Calculated properties

* thermal ALD of MoSi2 on Mo/Si-terminated tetragonal MoSi2(110) from Mo((CH3)3CN)2(N(CH3)2)2, then SiH2I2, doses: 10 Pa for 2 s then 100 Pa for 10 s, with 5 s purges: a mean-field microkinetic model on RPBE//rev-vdW-DF2 (worse than guessing on published processes) (remark: this model missed its lab check; growth from the precursor alone may be false; the model has no sink for the precursor's carbon, so any that stays limits growth; some by-products' volatility is assumed; saturation is unsure, as dense layers rebuild the surface; no growth of MoSi2; that may be false, as this functional puts deposition too far uphill) net growth per cycle (GPC) of Mo at 100 °C 0.00 atoms/nm², net growth per cycle (GPC) of Si at 100 °C 0.00 atoms/nm², net growth per cycle (GPC) of Mo at 200 °C 0.00 atoms/nm², net growth per cycle (GPC) of Si at 200 °C 0.00 atoms/nm², net growth per cycle (GPC) of Mo at 300 °C 0.00 atoms/nm², net growth per cycle (GPC) of Si at 300 °C 0.00 atoms/nm²
* thermal ALD of Mo on Mo(110) from Mo((CH3)3CN)2(N(CH3)2)2, then AlH3(N(CH3)3), doses: 10 Pa for 2 s then 100 Pa for 10 s, with 5 s purges: a mean-field microkinetic model on optB88-vdW//rev-vdW-DF2 (worse than guessing on published processes) (remark: this model missed its lab check; the model has no sink for the precursor's carbon, so any that stays limits growth; the cycles deposit an excess of the co-reactant's metal, with solid AlN favoured; the co-reactant alone keeps depositing its own metal; not yet steady) net growth per cycle (GPC) of Mo at 300 °C 0.00 atoms/nm²